Crystal	Space group	System	Theory	Remark	Result
Ti2W2C3	R3m, rhombohedral	neutral C vacancy defect (next to 6 Ti), 28-atom simulation cell	HISS	doubtful: the average over energy may be far from the value at the Fermi level itself, and can even change the other way	density of states within about 0.4 eV of the Fermi energy 0.290 states/eV per atom
Sr4SbP2	I-42d, tetragonal	neutral Sb-on-P antisite, relative to the pure elements, supercell of 28 atoms	r²SCAN	-	defect formation energy 0.02 eV
Ti2Nb3N5(001) slab	C2/m, monoclinic	d_slab = 14.5 Å	r2SCAN+D3(BJ)-ATM	-	density of states within about 0.2 eV of the Fermi energy 0.368 states/eV per atom
Rh2NiZn4	I4/mmm, tetragonal	-	r²SCAN	-	unit cell dimension a 5.736 Å; c-axis lattice parameter 6.014 Å
D019 Ti3In	P63/mmc	Y substituting for In, 1 in 6	MVS	-	density of states within about 0.4 eV of the Fermi energy 0.997 states/eV per atom
MnCo5Zn2(100) slab	I4/mmm, tetragonal	d_slab = 8.0 Å	r²SCAN	-	density of states within about 0.2 eV of the Fermi energy 0.645 states/eV per atom; spin polarisation in the vicinity of the Fermi level -42.77 %; maximum local spin moment 3.888 μB
Sr3SiS	Imma, orthorhombic	-	GGA-PBEsol	-	incompressibility 35 GPa
VMo4(0001) slab	R-3m, rhombohedral	d_slab = 13.4 Å	HSE	doubtful: it includes the strain energy of another functional's geometry	surface energy σ 3.50 J/m^2
Li2FeBr4	Cmmm	Cr substituting for Fe, 1 in 4	GGA-PBEsol	doubtful: the moment doesn't fit the electron count, so bands are partly filled on this k-mesh	cell spin magnetic moment 15.12 μB; maximum local spin moment 3.416 μB
Sc3AsTe(100) slab	P21/m, monoclinic	d_slab = 6.4 Å	DFT-LDA	-	density of states within about 0.2 eV of the Fermi energy 1.353 states/eV per atom
NbNiSn(110) slab	F-43m, cubic	d_slab = 10.5 Å	r²SCAN	-	surface energy σ 1.46 J/m^2
LaIr2Al3(110) slab	Cmcm, orthorhombic	d_slab = 18.5 Å	PET-OMat-S (machine-learned potential)	-	surface energy σ 1.33 J/m^2
Y2Rh2Au(100) slab	P4/mbm, tetragonal	d_slab = 3.6 Å	WC	doubtful: it includes the strain energy of another functional's geometry	surface energy σ 1.47 J/m^2
Co3GaAlIn2	C2/m, monoclinic	-	PBEsol+DMFT	-	highest long-lived on-site d-electron moment in the paramagnetic (PM) phase 0.294 μB; instantaneous d-shell moment (maximum over sites) 1.374 μB; m*/m_band 1.637
Na3B20	Cmmm, orthorhombic	neutral B vacancy defect (site 2 of 6), 46-atom simulation cell	GGA-PBEsol	-	density of states within about 0.4 eV of the Fermi energy 0.071 states/eV per atom
SrMgAg5	-	thin film exposing the (100) face, ~7 Å thick, outermost Ag replaced by Cu	r²SCAN	doubtful	density of states within about 0.2 eV of the Fermi energy 0.427 states/eV per atom